Calculated properties

a-SiO2 surface terminated by 4.1 Si-CH3 nm⁻², reaction Hf(MeCp)2Me(OMe) → Hf(MeCp)2(OMe)* + Me* (opening one of the surface's Si-O bonds; Hf(MeCp)2Me(OMe) = methoxo(methyl)bis(methylcyclopentadienyl)hafnium), 10 Pa gas pressure, 1.45 nm² cell by transition-state theory on r²SCAN+rVV10 (remark: this method missed its lab check on sticking probabilities; a lower path may exist; may include the release of crowding strain; one patch of a glass that a learned potential made; the slab may have a lower form) -> activation energy for reaction out of the adsorbed state from the Arrhenius equation at 250 °C 2.04 eV, log₁₀ of the Arrhenius prefactor for the surface reaction starting from the adsorbed state, in s⁻¹, at 250 °C 10.5, log10 of the surface reaction rate constant relative to the adsorbed state, k in s⁻¹, T = 250 °C -9.1, lg(k_rev/s⁻¹), T = 250 °C -9.9, log10 of the reactive sticking probability at 250 °C -21.6
β-Si3N4(0001) slab carrying 6.0 OH and 6.0 NH surface groups per nm², reaction O-H* + HfCl4 → O-HfCl3* + HCl at a full inhibitor layer of bis(dimethylamino)dimethylsilane (bound by SiMe2(NMe2)2 + H* → SiC4H12N* + C2H7N; 2.0 per nm²), 10 Pa gas pressure, 1.50 nm² cell by transition-state theory on r²SCAN+rVV10 (remark: not checked against measurements; the slab has a lower form; with estimated vibrations) -> activation energy for reaction out of the adsorbed state from the Arrhenius equation at 250 °C 1.39 eV, log₁₀ of the Arrhenius prefactor for the surface reaction starting from the adsorbed state, in s⁻¹, at 250 °C 13.1, log10 of the surface reaction rate constant relative to the adsorbed state, k in s⁻¹, T = 250 °C -0.3, lg(k_rev/s⁻¹), T = 250 °C 10.4, log10 of the reactive sticking probability at 250 °C -10.5